## InCrO3 (space group #33), +0.8% biaxial strain in the (100) plane
PW91 results
electron effective mass m*: 0.35 m0

## GaAl3O6 (space group Cm), -0.8% uniaxial strain along [001]
DFT-PBEsol results
electron effective mass m*: 0.35 m0

## titanium orthosilicate (space group #109)
GLLB-SC results
remark: doubtful
electron effective mass m*: 2.97 m0

## Si2CN4 (space group #41), -1% biaxial strain in the (001) plane
DFT-PBEsol results
electron effective mass m*: 0.93 m0

## calcite-type gallium borate
DFT (LDA) results
electron effective mass m*: 0.63 m0

## WMoSe2Te2 (space group P-6m2)
DFT-PBE results
electron effective mass m*: 0.71 m0

## Ga3Al3NAs5 (space group #25), -1.6% biaxial strain in the (001) plane
optB88-vdW results
remark: doubtful
electron effective mass m*: 0.07 m0

## YSc2GaN4 (space group P4/mmm), +1.5% biaxial strain in the (001) plane, other dimensions held
DFT-PBE results
electron effective mass m*: 0.25 m0

## Ge2N2O (space group Cmc21)
DFT-PBE results
electron effective mass m*: 0.31 m0

## spinel tin nitride (space group #227)
DFT-r2SCAN results
electron effective mass m*: 0.12 m0

## LaCuS2 (space group #14)
DFT-PBEsol results
electron effective mass m*: 0.47 m0

## Cd5HgSe5Te (space group #156)
LAK results
electron effective mass m*: 0.08 m0

## Au8O3S (space group #111), +1.6% biaxial strain in the (001) plane
PW91 results
electron effective mass m*: 0.61 m0

## La2LuAl3O9 (space group #65), at 1.5 GPa
DFT-r2SCAN results
electron effective mass m*: 0.52 m0

## WMo3S4Se4 (space group Pm), -2% biaxial strain in the (001) plane
PBE+D3(BJ) results
remark: doubtful
electron effective mass m*: 0.63 m0

## Ba2TiSnO6 (space group #99)
DFT-PBE results
electron effective mass m*: 0.51 m0